Calculated properties

rev-vdW-DF2 run on bare Al(111) surface, band of the Mo-F stretch of F bonded to Al and Mo (the 3rd highest in wavenumber of 3 such; one mode per cell) at the reacting site after the step MoF6 → MoF5* + F*, in-plane cell area of 1.1 nm² (remark: not checked against measurements; the product may have lower forms) finished: absolute IR intensity A per cell (E-field perpendicular to the surface) = 1.1 km/mol
PW6B95-D3(BJ)//ωB97X-D3(BJ) run on reactant complex of the gas-phase oxygen transfer Ir(Me-amd)(CO) + N2O → IrO(Me-amd)(CO) + N2, singlet; Me-amd: N,N'-dimethylacetamidinate (remark: not checked against measurements; strong spin-orbit coupling is left out) finished: relative enthalpy ΔH at 298 K (isolated reactants taken as zero) = -122.4 kJ/mol
ωB97M-V//r2SCAN+rVV10 run on amorphous HfF4, ligand transfer F* + Sn(acac)2 → acac* + SnF(acac), which hands acac to a top Hf atom (originally bonded to 6 F), 1.39 nm² cell (remark: not checked against measurements; one site of one small amorphous model) finished: energy of reaction between the separated reactants and the separated products = -1.15 eV
G0W0@ωB97X-D3(BJ)//ωB97X-D3(BJ) run on gaseous [AlMe2Cl]2, name: chlorodimethylaluminium dimer (remark: not checked against measurements) finished: binding energy of occupied level 8, counted from the highest, with levels of like energy grouped = 13.8 eV, binding energy of occupied level 9, counted from the highest, with levels of like energy grouped = 14.0 eV, binding energy of occupied level 10, counted from the highest, with levels of like energy grouped = 14.4 eV, binding energy of occupied level 11, counted from the highest, with levels of like energy grouped = 15.3 eV, binding energy of occupied level 12, counted from the highest, with levels of like energy grouped = 21.9 eV, binding energy of occupied level 13, counted from the highest, with levels of like energy grouped = 25.3 eV
RPBE at r2SCAN's lattice run on rhombohedral LaAlO3 (space group R-3c), Mg on Al's site next to N on O's site, charge +4, C1 symmetry, local vibrational mode: the highest of 4 found about its light atoms, mainly a stretch of O-N (remark: its lab check passed, but had no case like this) finished: harmonic vibrational frequency = 1102 cm^-1
r2SCAN meta-GGA run on monoclinic HfO2 (space group P21/c), Nb on Hf's site next to Si on Hf's site, in its lowest form at each charge (remark: the supercell may bias an open shell's anisotropy; not checked against measurements) finished: formation energy sensitivity to equibiaxial tensile strain in the (001) plane for the defect with charge 0, ∂E_form/∂ε = 109 meV/%, dE_f/dε (uniaxial stress ∥ [100], tensile ε > 0, q = 0) = -44 meV/%
TASK on r2SCAN geometries run on ZnTe (space group F-43m) doped with 2.8×10²⁰ cm⁻³ Al occupying 1.56% of the Zn sublattice, periodically arranged neutral impurities, cell dimensions from r2SCAN+rVV10 for the undoped crystal, no spin-orbit interaction (remark: not checked against measurements) finished: computed EC − EV of the undoped host = 2.624 eV
r2SCAN on r2SCAN+rVV10 geometries run on low-density a-SiO2, reaction Si-O + H2 → Si-H + H-O of one molecule with one Si-O bond, attack at the Si of one SiO4 unit, 1.64 Å bond picked for low final-state energy, leaving O shared by 2 Si with a bridging angle of 134° (remark: barely checked against measurements; the glass is a bond-switching model; probably about 0.2 eV too low, to judge by coupled cluster on molecules) finished: E(TS) − E(free molecule) − E(empty glass) = 2.38 eV, activation energy Ea from the lowest-energy pre-reaction state at the bond = 2.42 eV
DFT (PBEsol) run on bare Ru(0001), band of the umbrella of CH3 bonded to three Ru (one mode per cell) at the reacting site after the step AlMe2(OiPr) → AlMe(OiPr)* + Me*, 1.0 nm² cell (remark: not checked against measurements; the product may have lower forms) finished: absolute IR intensity A per cell (E-field perpendicular to the surface) = 14 km/mol
RPBE//rev-vdW-DF2 run on the reaction AlH2(N(CH3)3)* → AlH(N(CH3)3)* + H* on Al-terminated Ni2Al3(10-11) finished: reaction barrier measured from the adsorbed reactant = 0.32 eV
DFT (PBEsol) run on Cu (space group Fm-3m), ordered alloy with S on 1 of 16 Cu sites, neutral Cu15S cell of symmetry Im-3m, in tension along [110], other stresses relaxed finished: true stress at 1% tensile strain = 1.21 GPa, true stress at 2.5% tensile strain = 2.59 GPa, true stress at 5% tensile strain = 4.04 GPa, true stress at 6.2% tensile strain = 4.32 GPa, true stress at 7.5% tensile strain = 4.48 GPa, true stress at 8.8% tensile strain = 4.45 GPa
RPBE//rev-vdW-DF2 run on BH3 adsorbed on the Mo(321) surface precovered with 16.2 × 10^14 B atoms/cm², in-plane cell area 1.11 nm² (remark: the same calculation in rev-vdW-DF2 missed its lab check on clean surfaces; the search may have missed a lower arrangement of the layer) finished: adsorbate binding energy (negative = attractive) = -2.20 eV, adsorption energy penalty vs. the clean surface (positive = weaker binding) = 0.09 eV
transition-state theory on PBEsol with r2SCAN+rVV10's prefactor run on individual P atom on the (100) surface of W (remark: the same calculation in r2SCAN+rVV10 missed its lab check on barriers) finished: surface-diffusion hop rate per path, lowest-barrier direction, 25 °C = 3.2e-20 s⁻¹, surface-diffusion hop rate per path, lowest-barrier direction, 100 °C = 1.1e-13 s⁻¹, surface-diffusion hop rate per path, lowest-barrier direction, 250 °C = 2.9e-06 s⁻¹, surface-diffusion hop rate per path, lowest-barrier direction, 400 °C = 0.038 s⁻¹
r2SCAN meta-GGA run on CuAl2 (θ phase) (211) twin boundary with In on Al sites, solute on the Al site 1.5 Å away from the interface plane, boundary area of 0.74 nm² per solute atom (remark: not checked against measurements) finished: solute segregation energy, referenced to a substitutional site in bulk CuAl2 (negative values favour segregation) = -0.05 eV
HISS run on zinc-blende GaAs (space group F-43m), B on Ga's site next to a vacancy of As, net spin 0 μB at charge +1 and 1 μB at charge 0, in a metastable form at charge 0 (remark: such values missed their lab check) finished: classical (Franck-Condon) emission energy for radiative electron capture at charge +1 = 0.41 eV, vertical optical ionization energy, electron to the conduction band, initial charge state 0 = 0.79 eV, vertical optical emission energy, defect to valence band, charge 0 before capture = 0.93 eV, E_opt (vertical), hole photoionization to the valence band from charge +1 = 1.31 eV
r2SCAN+rVV10 run on a-HfSiO4, reaction Si-O + HCl → Si-Cl + H-O of one molecule with one Si-O bond, 1.61 Å Si–O bond, the one site taken for a low TS, attacked Si neighbours 4 O, leaving O neighbours 1 Si and 1 Hf, 109° to the bond, FS (remark: a learned potential made the glass; other bonds change too; the molecule splits at another bond first; the attacked bond doesn't fully break) finished: atoms-in-molecules (AIM) charge on the Si undergoing attack = 3.20 e, Bader charge of the leaving oxygen = -1.42 e, AIM charge on the chlorine atom from the reactant molecule = -0.73 e, Bader charge of the transferred hydrogen = 0.66 e
ωB97M-V/SMD//B3LYP-D4 run on second transition state for hydrolysis of the Si–O bond in the SiO2 cluster model SiF3-OSi(OH)3 in water, 1 further explicit water, in pure water, associative path; at this point: H transfer finished: Si-O Wiberg bond order (bond to the leaving group) = 0.68, IAO charge on the central Si atom = 2.05 e, IAO atomic charge on the departing O atom = -1.03 e
RPBE//rev-vdW-DF2 run on loss of one H atom from adsorbed CH2CNH to the Al/Ru-terminated RuAl(110) surface, leaving CH2CN* and H* (remark: not checked against measurements) finished: surface reaction energy ΔE, each adsorbate in its own cell = 0.04 eV
PBE0-D3(BJ) on r2SCAN+rVV10 geometries run on a-ZrSiO4, reaction Si-O + H2 → Si-H + H-O of one molecule with one Si-O bond, single typical site, bond length 1.65 Å, target Si coordination: 4 O, leaving O coordination: 1 Si and 2 Zr, angles to the bond at O: 98°, 139° (remark: a learned potential made the glass; the attacked bond doesn't fully break) finished: computed Eg(Γ) at the transition state = 6.00 eV, computed Eg (supercell, Γ, product state) = 5.85 eV
r2SCAN meta-GGA run on amorphous Ga-Zn oxide (Ga:Zn = 5:1), O atom (bonded to 2 Ga and 1 Zn; 3.33 Å from the defect) at an O vacancy holding one H (charge -1; as H on metal; the missing O was bonded to 3 Ga; nearest metals Ga at 1.9 Å, Ga at 2.0 Å, Ga at 2.5 Å, Ga at 2.9 Å and Zn at 3.0 Å) (remark: not checked against measurements; a learned potential made the glass; metals trap two of the electrons; includes a lasting rearrangement of the glass; without the cell's charged background, about 0.2 eV higher per unit of positive charge; with the core hole its sign may differ) finished: initial-state chemical shift of the O 1s binding energy from its mean in the defect-free film = 0.24 eV, O 1s binding energy shift without final-state effects, relative to the same atom in the absence of the defect = -0.11 eV
r2SCAN+rVV10//rev-vdW-DF2 run on Rh(CH2CHCH2)3 adsorbed on Rh(111) precovered with 12.7 H per nm², 1.57 nm² cell (remark: the same calculation in rev-vdW-DF2 missed its lab check on clean surfaces; an adsorbed state may be short-lived; it may split as it lands; the slab's lower magnetic state isn't used; it binds differently on the clean surface) finished: adsorption energy penalty vs. the clean surface (positive = weaker binding) = 0.78 eV
r2SCAN+rVV10 + harmonic transition-state theory run on O vacancy near the interface of amorphous SiO2 on one-layer MoS2, 4.5 Å into the amorphous SiO2 from interface 1, total charge 0, reaction: Si-Si + H2O → Si-OH + H-Si (remark: one path at one site in one model; may include a change elsewhere in the stack; the reactants have a lower arrangement; only H's modes are counted; no tunnelling; not checked against measurements) finished: forward-rate isotope ratio, H over D, at T = 125 °C = 4.3, forward-rate isotope ratio, H over D, at T = 400 °C = 2.6
r2SCAN+rVV10 run on a-GeSe2, one HCl molecule, at the transition state in the bottleneck of one simulation cell, centered 2.49 Å from the nearest atom of the unperturbed glass, shortest contact H···Se 2.13 Å (remark: a learned potential made the glass; one of the path's saddles is unconfirmed, so the barrier may be too low) finished: largest harmonic wavenumber of the guest species with the host immobilized = 2220 cm^-1, 2nd highest harmonic normal-mode frequency of the gas species with the glass network fixed = 570 cm^-1, 3rd highest harmonic frequency from the guest-only partial Hessian = 530 cm^-1, 4th highest harmonic frequency of the guest (host atoms fixed) = 200 cm^-1, 5th highest harmonic frequency of the guest (host atoms fixed) = 140 cm^-1
rev-vdW-DF2//r2SCAN+rVV10 run on β-Si3N4(0001) terminated with 6.0 NH2 and 6.0 NH groups per nm², reaction N-H* + InCp → N-In* + CpH (first ligand exchange), in-plane supercell area of 1.50 nm² (remark: r2SCAN+rVV10 missed its lab check on barriers) finished: energy barrier relative to the adsorbed reactants = 1.12 eV, ΔE‡ relative to separated reactants = 0.74 eV, transition-state energy relative to the adsorbed products = 0.25 eV, overall kinetic barrier (largest E_later − E_earlier over all pairs of states, counting desorption) = 1.27 eV